First-principles data

amorphous In-Ga oxide (In:Ga = 1:5), O atom (bonded to 3 Ga at 1.82 to 1.94 Å), defect-free, quenched sample 6
functional: LAK on r2SCAN geometries
remark: such values missed their lab check; a learned potential made the glass
¹⁷O quadrupolar coupling constant C_Q: 5.61 MHz

α-phase AlF3(11-20), ligand transfer F* + SiHCl(CH3)2 → Cl* + SiHF(CH3)2, which hands Cl to a top Al atom (originally bonded to 5 F), 1.39 nm^2 surface supercell
functional: transition-state theory on r2SCAN+rVV10
remark: this method missed its lab check on barriers; a lower path may exist; the products lie above the transition state
log10 of the rate per empty site in s⁻¹ for gas-phase reactant at 1 Torr crossing the barrier at 150 °C: 2.2
log10 of the rate per empty site in s⁻¹ for gas-phase reactant at 1 Torr crossing the barrier at 250 °C: 1.8
log10 of the rate per empty site in s⁻¹ for gas-phase reactant at 1 Torr crossing the barrier at 350 °C: 1.5
log10 of the surface reaction rate constant in s⁻¹ at 150 °C, from the adsorbed state: 3.3
log10 of the surface reaction rate constant in s⁻¹ at 250 °C, from the adsorbed state: 5.0
log10 of the surface reaction rate constant in s⁻¹ at 350 °C, from the adsorbed state: 6.2

V_O–S complex near the a-Al2O3/a-InGaZnO4 interface, at a depth of 5.1 Å in amorphous Al2O3 from interface 1
functional: HSE06
remark: one site in one model; the passivant doesn't stay bonded at the defect; the defect moves or rebonds away from this site; this method missed its lab check
a_iso (33S, atom with the most spin, q = +5): 58.9 MHz

bare Mo(110), band of the C-H stretch of CH3 bonded to Mo and Si (the higher in wavenumber of 2 such; 2 modes per cell) at the reacting site after the step SiMe3(NMe2) → SiMe3* + NMe2*, 1.1 nm² cell
functional: r2SCAN+rVV10
remark: such values missed their lab check in r2SCAN+rVV10; the product may have lower forms
ω_harm (intensity-weighted mean): 3022 cm-1
anharmonic frequency (Morse estimate): 2891 cm-1
harmonic wavenumber with deuterium substituted for hydrogen: 2193 cm-1

beta-Si3N4 (0001) (clean surface), C atom (bonded to H and 2 C, and to Si of the surface) of intact adsorbed RuCp2, θ = 0.67 nm⁻²
functional: r2SCAN+rVV10
remark: the surface is metastable, as it has a lower form; partly dissociated, with a bond stretched by over 18%
bond length d(C-H): 1.10 Å
shortest C–C bond length: 1.47 Å
longest C-C bond distance: 1.56 Å
adsorbate–surface C–Si bond length: 1.89 Å
vertical distance above the highest heavy atom of the adsorbate-free surface: 1.2 Å

ordered Mg0.25Zn0.75Se (space group P-43m), nickel at an interstitial site, ordered alloy
functional: r2SCAN
remark: a lower state may be missing
number of unpaired electrons in the +2 charge state: 2
number of unpaired electrons in the +1 charge state: 1
number of unpaired electrons in the 0 charge state: 0.0
Ni local moment for q = +2 (PAW sphere): 1.35 Bohr magnetons
Ni local moment for q = +1 (PAW sphere): 0.79 Bohr magnetons

H2 adsorbed on Cl-precovered Rh(211) with 5.6 Cl atoms per nm², cell cross-section 1.07 nm^2
functional: optB88-vdW//rev-vdW-DF2
remark: the same calculation in rev-vdW-DF2 missed its lab check on clean surfaces; it may split as it lands
change in adsorption energy relative to the clean surface (positive = weaker binding): 0.30 eV

B1 magnesium oxide, gallium–hydrogen complex (Ga(Mg)–H(i)), charge -1, spin 1/2, about C3v symmetry, nucleus: H with 1 Ga at 1.61 Å and 3 Mg at 1.84 Å, part of the defect, 1.61 Å from the atom with the most spin
functional: PBEsol on HSE06 geometries
remark: this charge is never the stable one
¹H isotropic hyperfine coupling constant: 215 MHz
¹H dipolar hyperfine coupling T (A∥ = a_iso + 2T): 1.07 MHz
local spin population from Voronoi analysis: 0.109 electrons

amorphous In-Ga-Zn-O (In:Ga:Zn = 3:2:1), O atom (bonded to 2 In and 2 Ga; 3.96 Å from the defect) at an O vacancy holding one H (charge +1; as H on metal; the missing O was bonded to 2 In and 1 Ga; nearest metals In at 1.9 Å, In at 2.1 Å, Ga at 2.7 Å, Ga at 3.1 Å and Ga at 3.4 Å)
functional: HSE06 on r2SCAN geometries
remark: such values missed their lab check; a learned potential made the glass
¹⁷O quadrupolar coupling constant C_Q: -2.24 MHz

Cu at the fcc Al Σ19(331)[1-10] symmetric tilt grain boundary, one solute per 0.87 nm² of boundary area
functional: r2SCAN
remark: not checked against measurements
surface segregation energy from a substitutional site in bulk Al, solute left at its as-cleaved site (negative if bound): 0.21 eV

amorphous InGaZnO4 with 6.9 OH/nm², band of the In-O stretch of OH bonded to Ga and In (mixed with the Ga-O stretch of OH bonded to Ga and In; one mode per cell) at the reacting site after the step O-H* + AlMe3 → O-AlMe2* + CH4, supercell cross-section 1.2 nm²
functional: r2SCAN+rVV10
remark: one small patch, and a learned potential made the glass; the product may have lower forms; less sure, as it couples to atoms that were held
assigned motion's contribution to the vibrational band: 55 %

Ge(111):H (1 H per top Ge), etch step (*Ge)SiH2F + HCl(g) → *GeH + SiH2ClF(g) (HCl breaking the last Si-Ge back bond), supercell cross-section 1.25 nm²
functional: transition-state theory on rev-vdW-DF2//r2SCAN+rVV10
remark: r2SCAN+rVV10 missed its lab check on barriers
log10 reaction rate (s⁻¹ per free site, from gas, 1 Torr, 25 °C): -12.0
log10 reaction rate (s⁻¹ per free site, from gas, 1 Torr, 250 °C): -5.9
log10 reaction rate (s⁻¹ per free site, from gas, 1 Torr, 600 °C): -2.5
log10 k (k in s⁻¹, reaction from the adsorbed state, 25 °C): -5.8
log10 k (k in s⁻¹, reaction from the adsorbed state, 250 °C): 1.4

H at an interstitial site in amorphous In-Hf-Zn oxide (In:Hf:Zn = 3:1:2 at. ratio), simulation cell of 145 atoms, sample ID 4, Fermi level at the conduction band bottom, energies vs. ½H2
functional: HISS
remark: a learned potential made the glass; not checked against measurements
formation energy E^f[X^q] of the lowest-energy site, q = +1: -0.49 eV
formation energy at the most stable site in charge state -1 (hydride only at charge -1): -0.12 eV

atomic Cl coadsorbed with a pre-existing C adlayer (8.6 atoms nm⁻²) on Al-terminated Al3Ti(110), cell cross-section 1.4 nm^2
functional: rev-vdW-DF2
remark: the surface itself rearranges; the layer rearranges into a lower form than its reference; may include a further rebuilding of the surface
d(Cl_ads–Al_surf), shortest: 2.32 Å

wurtzite AlN (space group P63mc), C on N's site next to O on N's site, charge +1, spin 1/2, about C1 symmetry, nucleus: Al with 3 N at 1.86 to 1.89 Å and 1 C at 2.04 Å, 2.04 Å from the atom with the most spin
functional: r2SCAN on HSE06 geometries
²⁷Al quadrupolar coupling constant: 10.0 MHz
local spin population from Voronoi analysis: 0.082 electrons

one oxygen atom introduced into the amorphous ZrB2 structure, average over structural realizations
functional: r2SCAN
remark: not checked against measurements; a cell of the glass isn't fully settled; the settled glass's own saddles weren't calculated, which makes the barrier unsure; a learned potential made the glass
zero-point correction to the activation energy of permeation (from triplet O2 gas): 0.03 eV

In at an Ir site in a-Ir45Ta55, averaged over sites
functional: RPBE on r2SCAN geometries
remark: not checked against measurements; a learned potential made the glass; only 2 sites gave a value
substitution energy relative to bulk In and bulk Ir: 1.73 eV

bare monoclinic ZrO2(001) substrate, ordered monolayer of the carboxylic acid C13H26O2 (R-COOH → RCOO* + H*, R = dodecyl, H* on a surface anion)
functional: optB88-vdW on rev-vdW-DF2 geometries
remark: this kind of calculation missed its lab check; at one density or more, includes a rearrangement of the surface
preferred areal density based on per-molecule energy (2.48 versus 3.73): 3.73 molecules/nm²

Nb (niobium) (space group Im-3m), free-standing (110) slab, 1.17 nm thick,, slab of 5 atomic layers, ordered H adlayer (6.4 atoms/nm²) on the top surface, 300 K, transport along [1-1-1]
functional: r2SCAN
remark: not checked against measurements
ballistic electrical conductance per unit transverse length: 17.9 G₀/nm
area-specific ballistic conductance G_bal/A: 1.18 ×10¹⁵ S/m²
ballistic conductance per unit area relative to bulk: 0.638
(σ/τ)/(σ/τ)_bulk at equal constant τ: 0.458
ballistic conductance relative to the clean film along the same crystal direction: 0.864

WSi2 (tungsten disilicide) (space group I4/mmm), rhodium at an interstitial site
functional: optB86b-vdW on r2SCAN geometries
remark: not checked against measurements; may not be converged with the cell's size
dissolution energy of Rh, referenced to bulk Rh: 3.55 eV

Al(CH3CH(CH2)CH3)2(dmap) adsorbed on Al-terminated Ni2Al3(10-11), dmap: 1-dimethylamino-2-propoxide
functional: optB88-vdW//rev-vdW-DF2
remark: the same calculation in rev-vdW-DF2 missed its lab check
Ead (negative = bound): -2.16 eV
E_form (ref. Al(s), CH4(g), H2O(g), NH3(g), H2(g)): 5.57 eV

ordered Ga0.75Al0.25P (space group P-43m), magnesium at an interstitial site, ordered alloy
functional: HSE06
remark: a further charge may be stable; a lower state may be missing; this method missed its lab check
max. stable charge state q: 2 e
lowest value of q among the stable charge states: 0.00 e

amorphous ternary oxide containing indium and zinc in a mole ratio of 5 to 1, O atom (bonded to 3 In and 1 Zn; 2.59 Å from the defect) at an O vacancy holding two H (charge 0; as two H on metals; the missing O was bonded to 2 In and 1 Zn; nearest metals Zn at 2.0 Å, In at 2.2 Å, In at 2.5 Å, Zn at 2.7 Å and In at 3.5 Å)
functional: r2SCAN
remark: not checked against measurements; a learned potential made the glass; includes a lasting rearrangement of the glass; with the core hole its sign may differ
initial-state O 1s binding energy relative to the average for oxygen in the defect-free film: 0.33 eV
initial-state ΔBE(O 1s) vs. the same atom without the defect: 0.09 eV

amorphous ternary oxide containing indium and zinc in a mole ratio of 1 to 2, O atom (bonded to 3 In and 1 Zn; 3.06 Å from the defect) at an O vacancy (charge +2; the missing O was bonded to 1 In and 3 Zn; nearest metals Zn at 1.8 Å, In at 2.5 Å, Zn at 2.5 Å, Zn at 2.6 Å and In at 3.3 Å)
functional: r2SCAN
remark: such values missed their lab check; a learned potential made the glass; includes a lasting rearrangement of the glass
¹⁷O quadrupolar coupling constant C_Q: -2.41 MHz
EFG asymmetry parameter η: 0.75